Task: estimate the PBEsol result for Mo segregant at the Ti-terminated Cu(111)/TiN(111) coincidence interface (area per solute 0.66 nm², supercell with 4:3 surface cells, rotation angle 30°, in-plane strains in TiN of -2.4% and -2.4%) (remark: not checked against measurements; an idealized interface, with no sites tried inside the TiN).
Answer: energy change on moving the solute from a substitutional site in bulk Cu to the most stable segregation site -0.89 eV

Task: estimate the r2SCAN result for Re segregant at the N-terminated Cu(111)/WC-type TaN(0001) coincidence interface (area per solute 0.66 nm², supercell with 4:3 surface cells, rotation angle 30°, in-plane strains in TaN of -0.6% and -0.6%) (remark: not checked against measurements; an idealized interface, with no sites tried inside the TaN).
Answer: energy change on moving the solute from a substitutional site in bulk Cu to the most stable segregation site -0.93 eV

Task: estimate the r2SCAN result for F at the Cu(111)/Ta2N(0001) coincidence interface (trigonal Ta2N, Ta-terminated) (solute on the most open Cu site, one per 0.72 nm², 13:9 cell match, 13.9° rotation, Ta2N strain -1.2% and -1.2%) (remark: not checked against measurements; an idealized interface, with no sites tried inside the Ta2N; the solute relaxes over 1 Å off that site).
Answer: E_seg relative to a substitutional site in bulk Cu (negative if bound) -0.79 eV

Task: estimate the r2SCAN result for Au segregated at the Σ3 (111)[1-10] symmetric tilt grain boundary in fcc Cu (1 solute atom per 0.66 nm²) (remark: this method missed its lab check).
Answer: energy change on moving the solute from a substitutional site in bulk Cu to the most stable segregation site 0.00 eV

Task: estimate the r2SCAN result for scandium at the coincidence-lattice interface of copper (111) with the (0001) face of β-phase Si3N4 (solute on the most open Cu site, one per 0.50 nm², 9:1 cell match, 0° rotation, Si3N4 strain -0.3% and -0.3%) (remark: not checked against measurements; an idealized interface, with no sites tried inside the Si3N4; the solute relaxes over 1 Å off that site).
Answer: E_seg relative to a substitutional site in bulk Cu (negative if bound) -1.04 eV

Q: What does RPBE give for Mo at the coincidence boundary between Cu (111) and hexagonal wurtzite AlN (000-1) terminated by N (area per solute 0.72 nm², supercell with 13:9 surface cells, rotation angle 13.9°, in-plane strains in AlN of -2.2% and -2.2%) (remark: not checked against measurements; an idealized interface, with no sites tried inside the AlN; the cell's two interfaces act on each other across the thin layer)?
A: The energy change on moving the solute from a substitutional site in bulk Cu to the most stable segregation site is -0.52 eV.

Task: estimate the r2SCAN result for argon segregated at the Cu(111)∥Ru(0001) coincidence interface (in place of the most compressed Cu, solute density 1 per 0.72 nm², commensurate at 13:12 surface cells, rotated through 16.1°, Ru lattice strained by -2.7% and -2.7%) (remark: not checked against measurements; an idealized interface, with no sites tried inside the Ru).
Answer: E_seg relative to a substitutional site in bulk Cu (negative if bound) 0.15 eV

Task: estimate the r2SCAN result for interfacial W at coincident Cu(111)/3C-SiC(-1-1-1) (C-terminated) (solute on the most open Cu site, one per 0.72 nm², 13:9 cell match, 13.9° rotation, SiC strain -1.4% and -1.4%) (remark: not checked against measurements; an idealized interface, with no sites tried inside the SiC).
Answer: E_seg relative to a substitutional site in bulk Cu (negative if bound) -0.24 eV

Task: estimate the rev-vdW-DF2 result for Hf at the coincidence interface between Cu(111) and bilayer graphene (one solute per 0.66 nm² of interface, 12:13 surface-cell match, rotation angle 16.1°, graphene under -1.5% and -1.5% in-plane strain) (remark: not checked against measurements; an idealized interface, with no sites tried inside the graphene).
Answer: energy change on moving the solute from a substitutional site in bulk Cu to the most stable segregation site -0.46 eV

Q: What does r2SCAN give for interfacial As in the Cu(111)/bcc-Ta(110) coincidence-lattice supercell (in place of the most compressed Cu, solute density 1 per 0.78 nm², commensurate at 14:10 surface cells, rotated through 10.2°, Ta lattice strained by 3.1% and -2.7%) (remark: not checked against measurements; an idealized interface, with no sites tried inside the Ta)?
A: The E_seg relative to a substitutional site in bulk Cu (negative if bound) is 0.00 eV.